Computed values

* m-hafnia, Sc–Sc defect pair (ScHf–ScHf), charge 0, atom: Sc with 6 O at 2.06 to 2.25 Å, part of the defect: HSE06 ΔSCF on r2SCAN geometries (remark: such values missed their lab check, which had only other elements) core-level Sc 2p binding-energy shift (relative to Sc on Hf's site at charge -1) 0.31 eV
* wurtzite aluminum nitride, Sc–vacancy defect pair (ScAl–VAl), charge -3, atom: Sc with 5 N at 1.94 to 2.65 Å, part of the defect: HSE06 ΔSCF on r2SCAN geometries (remark: such values missed their lab check, which had only other elements) core-level Sc 2p binding-energy shift (relative to Sc on Al's site at charge 0) -1.65 eV
* 4H-silicon carbide, Sc–vacancy defect pair (ScSi–VC), 4H polytype, charge +1, on the C site with 4 Si at 1.88 to 1.90 Å and the Si site with 4 C at 1.88 to 1.89 Å, atom: Sc with 4 C at 2.12 to 2.90 Å, part of the defect: r2SCAN ΔSCF (remark: such values missed their lab check, which had only other elements) core-level Sc 2p binding-energy shift (relative to Sc on Si's site at charge -1) 1.63 eV, initial-state part of the Sc 2p shift (relative to Sc on Si's site at charge -1) 1.84 eV, final-state (screening) part of the Sc 2p shift (relative to Sc on Si's site at charge -1) -0.21 eV